Relaxed structures from a DFT study of Sc on Si's site next to interstitial C in SiC (P63mc); 4H polytype

They can include metastable forms, forms that only their symmetry keeps from distorting, and reference structures, such as a clean host or a free molecule. Many lattices were held, and may come from another functional. Learned potentials proposed many of the starting structures, and made any amorphous part.

A supercell with the defect (49 C, 1 Sc and 47 Si atoms, net moment 1 μB), relaxed in r2SCAN:
97
Lattice="9.2337 5.3311 0 -9.2337 5.3311 0 0 5.3311 10.0772" pbc="T T T"
Si 0.014 0.014 0.011
Si -4.619 2.666 0
Si 1.55 2.678 0.004
Si 4.608 2.663 0
Si -6.149 5.337 0.006
Si 3.08 5.335 0.005
Si 1.564 7.997 0.012
Si -1.538 2.665 0.058
C 1.56 2.674 1.877
C -6.157 5.331 1.892
C -3.099 5.345 1.867
C 0.017 5.348 1.87
C 3.076 5.331 1.892
C 6.147 5.299 1.864
C -4.62 7.993 1.878
C -1.536 7.997 1.859
C 1.543 7.998 1.886
C 4.589 8.001 1.87
C 0.006 10.643 1.876
C -1.545 2.661 1.999
Si 0.079 1.733 2.518
Si -4.619 4.439 2.519
Si 1.537 4.443 2.524
Si 4.605 4.426 2.523
Si -1.54 4.535 2.509
Si -6.144 7.104 2.528
Si -3.08 7.119 2.514
Si 0.004 7.122 2.519
Si 3.063 7.103 2.53
Si 6.063 7.05 2.509
Si -1.54 9.77 2.51
Si 1.547 9.765 2.529
C -1.539 4.73 4.332
C 5.876 6.943 4.322
C 0.245 12.295 4.34
C 1.524 4.436 4.418
C -6.111 7.094 4.414
C -3.092 7.147 4.409
C 3.013 7.095 4.416
C 0.011 7.157 4.409
C -4.662 9.721 4.412
C 1.565 9.742 4.418
C -1.547 9.779 4.408
C 4.624 9.761 4.413
Sc 7.673 7.988 4.603
Si 3.063 5.324 5.03
Si -3.084 5.375 5.02
Si 0.007 5.384 5.03
Si -7.649 7.979 5.029
Si -4.616 7.986 5.036
Si -1.542 8.004 5.029
Si 1.528 8.002 5.038
Si 4.552 7.965 5.019
Si -3.138 10.617 5.019
Si 0.03 10.633 5.024
Si 3.083 10.658 5.03
C 8.337 8.376 6.621
C 0.066 5.455 6.935
C -4.587 7.968 6.929
C -1.538 7.99 6.928
C 1.527 8.037 6.931
C 4.517 7.987 6.915
C -3.138 10.574 6.922
C 6.163 10.647 6.926
C -6.157 10.663 6.924
C -0.013 10.669 6.929
C 3.074 10.668 6.923
C -1.986 13.059 6.903
C 1.671 13.325 6.928
Si -1.527 6.225 7.575
Si 1.581 6.295 7.568
Si -3.079 8.835 7.57
Si -6.076 8.887 7.562
Si -0.012 8.883 7.57
Si 3.036 8.909 7.558
Si 5.977 8.902 7.575
Si -1.616 11.383 7.583
Si -4.638 11.541 7.551
Si 4.612 11.544 7.559
Si 1.545 11.564 7.563
Si 0.342 14.418 7.626
C 3.077 8.898 9.449
C 6.143 8.887 9.438
C -1.54 11.535 9.448
C -4.619 11.555 9.443
C -1.536 6.224 9.476
C 1.553 6.236 9.46
C -6.141 8.896 9.45
C -3.07 8.875 9.473
C -0.005 8.883 9.473
C 1.543 11.559 9.451
C 4.616 11.552 9.452
C 0.042 14.238 9.454
Si -1.53 13.331 10.033
Si -3.092 10.661 10.076
Si 0.013 10.664 10.075
Si 6.153 10.658 10.072

A supercell with the defect (49 C, 1 Sc and 47 Si atoms, net moment 1 μB), relaxed in HSE06:
97
Lattice="9.2337 5.3311 0 -9.2337 5.3311 0 0 5.3311 10.0772" pbc="T T T"
Si 0.015 0.015 0.012
Si 1.55 2.678 0.003
Si 4.608 2.663 0
Si -6.149 5.337 0.005
Si 3.08 5.335 0.004
Si 1.565 7.998 0.014
Si -1.538 2.665 0.058
C 1.56 2.675 1.876
C -6.157 5.331 1.892
C -3.099 5.345 1.867
C 0.018 5.347 1.869
C 3.076 5.331 1.892
C 6.148 5.299 1.862
C -4.619 7.993 1.878
C -1.535 7.997 1.859
C 1.544 7.997 1.888
C 4.589 8.002 1.869
C 0.007 10.644 1.877
C -1.545 2.662 1.998
Si 0.079 1.734 2.518
Si -4.619 4.44 2.519
Si 1.538 4.444 2.524
Si 4.605 4.427 2.523
Si -1.54 4.534 2.508
Si -6.144 7.104 2.528
Si -3.08 7.119 2.514
Si 0.005 7.121 2.519
Si 3.065 7.103 2.53
Si 6.063 7.051 2.506
Si -1.54 9.77 2.51
Si 1.547 9.766 2.529
C -1.539 4.728 4.332
C 5.876 6.942 4.318
C 0.242 12.297 4.341
C 1.524 4.436 4.417
C -6.112 7.094 4.414
C -3.092 7.148 4.409
C 3.013 7.095 4.416
C 0.011 7.156 4.409
C -4.662 9.721 4.411
C 1.566 9.741 4.418
C -1.547 9.779 4.408
C 4.624 9.762 4.413
Sc 7.67 7.987 4.611
Si 3.064 5.324 5.029
Si -3.084 5.377 5.018
Si 0.007 5.383 5.029
Si -7.65 7.98 5.028
Si -4.616 7.986 5.036
Si -1.542 8.003 5.029
Si 1.528 8.002 5.038
Si 4.551 7.966 5.017
Si -3.138 10.616 5.018
Si 0.031 10.632 5.023
Si 3.083 10.658 5.029
C 8.328 8.373 6.643
C 0.066 5.454 6.935
C -4.587 7.968 6.929
C -1.538 7.99 6.928
C 1.527 8.038 6.931
C 4.517 7.987 6.914
C -3.138 10.573 6.922
C 6.163 10.648 6.926
C -6.158 10.662 6.924
C -0.012 10.669 6.929
C 3.074 10.668 6.923
C -1.992 13.053 6.897
C 1.669 13.326 6.927
Si -1.526 6.226 7.575
Si 1.581 6.296 7.567
Si -3.08 8.834 7.57
Si -6.075 8.886 7.561
Si -0.012 8.882 7.57
Si 3.036 8.909 7.557
Si 5.974 8.905 7.576
Si -1.616 11.376 7.585
Si -4.637 11.541 7.55
Si 4.611 11.544 7.559
Si 1.545 11.564 7.563
Si 0.348 14.422 7.633
C -6.142 8.896 9.449
C 3.078 8.898 9.448
C 6.144 8.886 9.437
C -1.54 11.535 9.449
C -4.619 11.556 9.442
C -1.535 6.224 9.476
C 1.553 6.237 9.459
C -3.07 8.876 9.473
C -0.005 8.883 9.473
C 1.543 11.56 9.451
C 4.616 11.552 9.451
C 0.043 14.239 9.458
Si -1.529 13.331 10.034
Si -4.619 7.998 10.075
Si -3.092 10.661 10.076
Si 0.014 10.664 10.075
Si 6.154 10.658 10.071

A supercell with the defect (49 C, 1 Sc and 47 Si atoms, net moment 1 μB), relaxed in PBEsol:
97
Lattice="9.2337 5.3311 0 -9.2337 5.3311 0 0 5.3311 10.0772" pbc="T T T"
Si 0.013 0.011 0.007
Si 1.55 2.678 0.004
Si 4.61 2.663 -0.001
Si -6.149 5.336 0.008
Si 3.08 5.335 0.007
Si 1.561 7.997 0.011
Si 4.614 7.997 0
Si -1.538 2.665 0.064
C 1.56 2.675 1.879
C -6.158 5.331 1.895
C -3.101 5.346 1.868
C 0.018 5.347 1.871
C 3.076 5.331 1.895
C 6.147 5.296 1.864
C -4.619 7.993 1.879
C -1.536 7.995 1.86
C 1.541 7.997 1.887
C 4.587 8.003 1.872
C 0.005 10.639 1.876
C -1.546 2.66 2.009
Si 0.082 1.729 2.515
Si -4.62 4.44 2.523
Si 1.537 4.443 2.528
Si 4.605 4.426 2.527
Si -1.541 4.538 2.506
Si 6.058 7.047 2.507
Si -6.144 7.104 2.532
Si -3.08 7.119 2.517
Si 0.003 7.121 2.523
Si 3.062 7.103 2.534
Si -1.541 9.768 2.514
Si 1.546 9.764 2.531
C -1.541 4.732 4.337
C 5.872 6.94 4.326
C 0.245 12.291 4.344
C 1.523 4.436 4.421
C -6.114 7.094 4.417
C -3.093 7.147 4.41
C 3.013 7.095 4.418
C 0.01 7.155 4.411
C -4.663 9.721 4.414
C 1.564 9.741 4.42
C -1.548 9.777 4.41
C 4.623 9.761 4.416
Sc 7.673 7.988 4.55
Si 3.064 5.325 5.032
Si -3.09 5.376 5.027
Si 0.009 5.381 5.038
Si -7.652 7.982 5.035
Si -4.617 7.985 5.04
Si -1.543 8.001 5.032
Si 1.527 8.001 5.043
Si 4.55 7.969 5.024
Si -3.137 10.613 5.026
Si 0.027 10.627 5.03
Si 3.08 10.659 5.032
C 8.357 8.387 6.551
C 0.065 5.461 6.938
C -4.585 7.968 6.932
C -1.538 7.992 6.929
C 1.528 8.04 6.934
C 4.52 7.986 6.916
C -3.139 10.576 6.925
C 6.165 10.648 6.929
C -6.158 10.662 6.925
C -0.012 10.669 6.931
C 3.075 10.669 6.924
C -1.972 13.064 6.858
C 1.673 13.321 6.929
Si -1.528 6.228 7.577
Si 1.584 6.296 7.571
Si -3.077 8.836 7.575
Si -6.074 8.888 7.564
Si -0.014 8.884 7.573
Si 3.039 8.911 7.561
Si 5.99 8.897 7.567
Si -1.614 11.394 7.575
Si -4.636 11.542 7.551
Si 4.612 11.543 7.562
Si 1.545 11.562 7.563
Si 0.339 14.418 7.62
C 6.146 8.884 9.435
C -1.541 11.538 9.446
C -4.62 11.555 9.443
C 0.034 14.233 9.448
C -1.537 6.226 9.478
C 1.553 6.235 9.462
C -6.144 8.896 9.452
C -3.069 8.875 9.478
C -0.007 8.881 9.477
C 3.078 8.898 9.451
C 1.543 11.558 9.452
C 4.616 11.552 9.454
Si -1.531 13.33 10.034
Si -3.092 10.663 10.074
Si 0.012 10.665 10.074
Si 6.153 10.656 10.07

A supercell with the defect (49 C, 1 Sc and 47 Si atoms, net moment 1 μB), relaxed in RPBE:
97
Lattice="9.2337 5.3311 0 -9.2337 5.3311 0 0 5.3311 10.0772" pbc="T T T"
Si 0.013 0.012 0.008
Si 1.55 2.678 0.003
Si 4.609 2.663 0
Si -6.149 5.337 0.008
Si 3.08 5.335 0.007
Si 1.562 7.997 0.012
Si -1.538 2.665 0.062
C 1.56 2.676 1.877
C -6.158 5.331 1.894
C -3.102 5.346 1.867
C 0.019 5.347 1.87
C 3.076 5.331 1.894
C 6.148 5.296 1.863
C -4.62 7.993 1.879
C -1.536 7.995 1.859
C 1.542 7.997 1.887
C 4.587 8.003 1.87
C 0.005 10.64 1.876
C -1.546 2.66 2.003
Si 0.081 1.731 2.514
Si -4.619 4.44 2.522
Si 1.537 4.443 2.527
Si 4.605 4.426 2.526
Si -1.541 4.537 2.505
Si 6.059 7.048 2.505
Si -6.145 7.104 2.53
Si -3.08 7.119 2.516
Si 0.003 7.121 2.522
Si 3.063 7.103 2.533
Si -1.541 9.768 2.513
Si 1.546 9.765 2.53
C -1.541 4.734 4.334
C 5.87 6.939 4.323
C 0.246 12.291 4.342
C 1.522 4.435 4.42
C -6.113 7.094 4.416
C -3.093 7.148 4.409
C 3.011 7.094 4.417
C 0.01 7.156 4.41
C -4.663 9.72 4.413
C 1.565 9.741 4.419
C -1.548 9.778 4.409
C 4.624 9.761 4.415
Sc 7.671 7.987 4.571
Si 3.063 5.324 5.03
Si -3.089 5.377 5.024
Si 0.008 5.382 5.035
Si -7.651 7.981 5.033
Si -4.617 7.985 5.039
Si -1.543 8.002 5.03
Si 1.527 8.001 5.042
Si 4.549 7.968 5.022
Si -3.138 10.613 5.023
Si 0.028 10.628 5.028
Si 3.081 10.658 5.031
C 8.354 8.386 6.579
C 0.065 5.462 6.937
C -4.585 7.968 6.931
C -1.538 7.991 6.929
C 1.528 8.04 6.933
C 4.518 7.986 6.915
C -3.139 10.574 6.924
C 6.165 10.648 6.928
C -6.159 10.662 6.925
C -0.011 10.669 6.93
C 3.075 10.669 6.923
C -1.976 13.063 6.88
C 1.674 13.32 6.928
Si -1.528 6.227 7.577
Si 1.584 6.297 7.571
Si -3.077 8.835 7.574
Si -6.074 8.888 7.564
Si -0.014 8.884 7.572
Si 3.038 8.911 7.56
Si 5.985 8.9 7.571
Si -1.614 11.388 7.579
Si -4.636 11.542 7.551
Si 4.612 11.543 7.561
Si 1.545 11.562 7.563
Si 0.347 14.422 7.627
C 3.078 8.898 9.45
C 6.146 8.885 9.436
C -1.54 11.537 9.448
C -4.619 11.555 9.442
C -1.537 6.225 9.477
C 1.553 6.235 9.462
C -6.143 8.896 9.451
C -3.069 8.875 9.476
C -0.007 8.882 9.475
C 1.543 11.558 9.451
C 4.616 11.552 9.453
C 0.036 14.234 9.452
Si -1.531 13.33 10.034
Si -4.62 7.997 10.076
Si -3.092 10.662 10.074
Si 0.013 10.664 10.074
Si 6.153 10.657 10.07
